formula & symmetry & case & theory & remark & result \\
\hline
amorphous As2Se3 & - & one NH3 molecule, at one cell's bottleneck, centred 2.09 Å from the nearest atom of the undisturbed glass, closest contact N to As 2.48 Å, at the transition state & r2SCAN+rVV10 & a learned potential made the glass; a lower path may be missing & total Bader charge of the molecule 0.06 e; maximum bond length in the molecule 1.021 angstrom; maximum displacement d_max of any glass atom 1.24 angstrom; host strain energy 0.58 eV \\
otherwise clean (110)-oriented InP surface & - & reaction CH3* → CH2* + H* (decomposition of an adsorbed fragment; the group's H moves to a surface P atom that is three or more bonds from its site, and its C atom bonds to a surface In atom that is two bonds from its site) at two bonded surface atoms (In-CH3 and P-H), 1.47 nm² cell & r2SCAN+rVV10 & this method missed its lab check on barriers & energy barrier 2.88 eV; reverse barrier 0.92 eV \\
hydroxylated (-111) face of monoclinic-phase ZrO2 bearing 4.5 bridging OH groups per square nanometer & - & Cl atom (bonded to Ta; accepting 2 H bonds from O; one of 3 alike) of intact adsorbed TaCl5, coverage 0.75 per nm² & r2SCAN ΔSCF on r2SCAN+rVV10 geometries & its lab check passed, but had no case like this; a bond of the surface opens & binding energy Eb of the chlorine 2p3/2 level with respect to the vacuum level of the surface without adsorbates (calibrated to one measured line) 203.67 eV \\
carbon & No. 227 & substitutional Mo (Mo_{C}), charge +1, spin 1/2, about C2v symmetry, nucleus: C with 4 C at 1.50 to 1.56 Å, 2.57 Å from the atom with the most spin, mean of 4 alike & r2SCAN on HSE06 geometries & in a test radical the isotropic part was over 25% off the all-electron value & A_iso(¹³C) 31.7 MHz; dipolar ¹³C hyperfine coupling constant T (A∥ = a_iso + 2T) 2.59 MHz \\
germanium & - & substitutional W (W_{Ge}), net spin 2 μB at charge 0 and 1 μB at charge -1 & HSE06 hybrid DFT & the spin is unsure; such barriers missed their lab check, and real ones can be far lower & Marcus barrier for electron capture in charge state 0 0.00 eV; classical hole-capture energy barrier from the crossing of the configuration-coordinate curves, initial charge -1 2.36 eV; Marcus barrier for valence-band hole capture by the -1 charge state 1.87 eV \\
amorphous In-Zn-O with In:Zn = 1:5 & - & O atom (bonded to 4 Zn; 3.36 Å from the defect) at an O vacancy (charge 0; the missing O was bonded to 4 Zn; nearest metals Zn at 1.6 Å, Zn at 1.7 Å, Zn at 1.8 Å, Zn at 2.0 Å and Zn at 3.4 Å) & r2SCAN meta-GGA & such values missed their lab check; a learned potential made the glass & C_Q (e²qQ/h) of ¹⁷O -1.48 MHz; EFG tensor asymmetry 0.39 \\
indium monoarsenide & No. 216 & in biaxial tension in (111), equal strains in the plane, free along its normal & r2SCAN meta-GGA & - & dilatation (V − V0)/V0 at ε_biaxial = 12% 18.2 %; dilatation (V − V0)/V0 at ε_biaxial = 14% 21.5 %; dilatation (V − V0)/V0 at ε_biaxial = 16% 24.7 %; dilatation (V − V0)/V0 at ε_biaxial = 18% 28.0 %; dilatation (V − V0)/V0 at ε_biaxial = 20% 31.6 %; dilatation (V − V0)/V0 at ε_biaxial = 22% 35.1 % \\
diffusion of the interstitial O along the coincidence interface of Al-terminated θ-CuAl2(001) with Ta-terminated WC-type TaN(0001) & - & matched at 3:15 surface cells, rotated by 15°, TaN strained by 0.1% and -3.7% & DFT (PBEsol) & the same calculation in r2SCAN missed its lab check; an idealized interface & energy barrier to migration along [010] 1.79 eV; energy barrier to migration along [-100] 1.79 eV; lowest-direction migration energy relative to bulk 0.61 eV; migration barrier in the easiest direction minus the bulk's, plus the segregation energy -0.08 eV \\
magnesium monoxide & - & N substituting for O adjacent to a H interstitial (N_{O}–H_{i}), charge +1, spin 1/2, about Cs symmetry, nucleus: O with 6 Mg at 2.10 to 2.16 Å and 1 H at 2.15 Å, 2.91 Å from the atom with the most spin, mean of 2 alike & r2SCAN on HSE06 geometries & - & ¹⁷O quadrupole coupling constant 0.77 MHz; spin density integrated over the atom's Voronoi cell 0.027 electrons \\
monoclinic gallium sesquioxide & - & In substituting for Ga adjacent to the Ga vacancy (In_{Ga}–V_{Ga}), charge -2, spin 1/2, on the Ga site with 4 O at a mean 1.84 Å and the Ga site with 6 O at a mean 2.00 Å, about Cs symmetry, nucleus: In with 6 O at 2.08 to 2.23 Å, part of the defect, 6.8 Å from the atom with the most spin & HSE06 hybrid DFT & - & ¹¹⁵In nuclear quadrupole coupling constant 133 MHz; asymmetry parameter of the electric-field-gradient (EFG) tensor 0.59; spin density integrated over the atom's Voronoi cell 0.000 electrons \\
clean TiN(100) & - & O atom (in C4H10O3P; bonded to H and P) of reacted BuPO3H2 (split into C4H10O3P (on Ti) and H (on Ti)), coverage 0.56 per nm² & RPBE ΔSCF on r2SCAN+rVV10 geometries & not checked against measurements; other products may be lower; the hole is probably overscreened in this small cell & core-level O 1s binding-energy shift (relative to O bonded to H and P in gaseous BuPO3H2, after adding the adsorbate-free surface's work function) -4.33 eV \\
*HCOOH → *HCOO + *H on C2H5*-precovered Ru(0001), 4.9 C2H5* nm⁻² & - & 1.02 nm² cell & harmonic transition-state theory on RPBE//rev-vdW-DF2 & the layer has a lower arrangement that the search missed; the search may have missed a lower arrangement of the layer & log10 of the site-normalized backward rate constant in s⁻¹ at unit coverages, 300 °C 0.3 \\
Ge,Ti co-doped antipolar orthorhombic Pbca Hf0.5Zr0.5O2 with 3.12% Ge and 3.12% Ti on the cation sites & - & stress-free, one quasi-random Hf15Zr15GeTiO64 cell & r2SCAN meta-GGA & not checked against measurements & smallest pseudocubic lattice constant 5.012 angstrom; pseudocubic lattice parameter bpc, with apc ≤ bpc ≤ cpc 5.066 angstrom; pseudocubic long-axis length 5.225 angstrom \\
hydrolytic Si–N scission mediated by aqueous NH3 in a Si(NH2)2(OH)-N(SiH3)2 cluster representing silicon nitride & - & 3 further explicit waters, etchant at 1 mol/L, associative path & ωB97M-V/SMD//B3LYP-D4 & this method missed its lab check; probably overstates the barrier, as another protonated group would leave first; ωB97M-V's Si-N barriers are far below those from measured etch rates & gas-phase electronic contribution to ΔG‡ at 25 °C 29.3 kJ/mol; continuum solvation component of the Gibbs free energy barrier at 25 °C 60.5 kJ/mol; ZPE correction to the activation free energy at 25 °C -10.3 kJ/mol; thermal enthalpy term ΔH‡_therm of the Gibbs energy of activation at 25 °C -5.0 kJ/mol; activation entropy term −TΔS‡ at 25 °C 12.5 kJ/mol \\
the third intermediate in the aqueous cleavage of the Si-O bond of Si(NH2)2(OH)-OSiH3 (a cluster model of silicon oxynitride) by F⁻ with NH4⁺ & - & 3 further explicit waters, etchant at 1 mol/L, its parts already together, associative path; at this point: adduct & ωB97M-V/SMD//B3LYP-D4 & - & WBI(Si–O_leaving) 0.57; intrinsic atomic orbital (IAO) charge on the Si center 1.82 e; leaving-oxygen IAO charge -1.04 e; WBI of the newly formed Si–F bond 0.45 \\
N-decorated O vacancy near the interface of amorphous HfO2 on amorphous SiO2 (interface model 2) & - & 1.0 Å into the amorphous HfO2 from interface 1 & HSE06 hybrid DFT & one site in one model; this method missed its lab check & Fermi-contact term A_iso for N-14, atom of highest spin density, q = 0 22.9 MHz \\
gallium mononitride & - & As substituting for N adjacent to a Be interstitial (As_{N}–Be_{i}), charge +2, Cs symmetry, local vibrational mode: the 3rd highest of 7, mostly of atoms other than the defect's Be, in a phonon gap & PBEsol at r2SCAN's lattice & its lab check passed, but had no case like this & ω_harm 487 cm⁻¹ \\
(2×1)-reconstructed Si(100) surface with one Si–NH2 and one Si–H per dimer, all Si–NH2 on the same side of the row & - & O atom (in CH2O2; bonded to C, and to Si of the surface) of reacted HCOOH (inserted into a surface Si-Si bond), coverage 0.85 per nm² & PBEsol ΔSCF on r2SCAN+rVV10 geometries & not checked against measurements; other products may be lower & O 1s binding energy shift relative to O bonded to C in gas-phase HCOOH -2.98 eV \\
splitting of surface-bound SiH2Cl2 into surface-bound SiHCl2 and one hydrogen adatom on the Si termination of C54-TiSi2(111) precovered with CH3 at an areal density of 10.3 nm⁻² & - & 1.36 nm² cell & optB88-vdW//rev-vdW-DF2 & the same calculation in rev-vdW-DF2 missed its lab check on clean surfaces' barriers; the surface itself rearranges; the layer rearranges into a lower form than its reference; an adsorbed state may be short-lived; the layer has a lower arrangement that the search missed; counts from the reactant's rearranged layer; may include a further rebuilding of the surface; the barrier may be too low, as DFT didn't follow the whole path & forward barrier Ea,fwd, referenced to the adsorbed reactant 1.78 eV \\
the reaction Ni(Me-amd)2(g) + [Al(CH3)2Cl]2(g) → NiAl(s) + Al(Me-amd)Cl2(g) + CH3NC(CH3)NCH2(g) + 1/2 H2(g) + 4 CH3(g) & - & Me-amd: N,N'-dimethylacetamidinate & ωB97M-V with measured sublimation enthalpies and rev-vdW-DF2's formation energy of the solid & this method missed its lab check & enthalpy of reaction at 298 K 5.64 eV \\
a-SiOₓ (x = 1.5, Si44O66 model) & - & one NH3 molecule, at one cell's lowest site, centred 2.34 Å from the nearest atom of the undisturbed glass, closest contact N to Si 2.04 Å & r2SCAN+rVV10 & not checked against measurements; the glass is a bond-switching model & solution energy (relative to the free gas, negative if bound) -0.68 eV; E_sol(with ZPE) − E_sol(without ZPE) 0.16 eV \\
aluminium nitride & - & Be substituting for Al adjacent to C substituting for N (Be_{Al}–C_{N}), charge +4, C1 symmetry, local vibrational mode: the highest of 3, mainly a stretch of N-C & RPBE at r2SCAN's lattice & - & harmonic wavenumber for a supercell of 72 lattice sites with single-k-point sampling 1149 cm⁻¹ \\
GaAs(110), with one OH on each top Ga and one H on each top As & - & recoil ejection of Ga(OH) from the surface, kick along the outward normal to the group Ga(OH) as a whole, which has 3 Ga-As bonds to the surface and whose Ga lies 1.94 Å below the highest atom, 1.35 nm² cell at 0 K & HSE06 on r2SCAN geometries & not checked against measurements & unrelaxed removal energy of neutral Ga(OH) (all atoms fixed) 4.30 eV \\
amorphous Ga-Zn oxide (Ga:Zn = 1:5) & - & Zn atom (bonded to 4 O at 1.89 to 2.11 Å) (the highest in coupling of 3 such), defect-free, quenched sample 3 & r2SCAN with semicore states & such values missed their lab check; a learned potential made the glass & ⁶⁷Zn NMR quadrupolar coupling parameter C_Q 26.0 MHz \\